Computed values

Task: estimate the a test of r2SCAN's magnetic order (no splitting calculated) result for Ba₄Mn₂TaSbO₁₁F (I4mm, no. 107) (remark: not an altermagnet).
Answer: average altermagnetic splitting ⟨ΔE⟩ from HSE06 0.000 eV

Q: What does a study of an altermagnet's splitting in HSE06 (with r2SCAN's k-mesh correction) give for Co2O(PO4) (P4122) (remark: from a coarse k-mesh)?
A: The average altermagnetic splitting ⟨ΔE⟩ from HSE06 is 0.083 eV.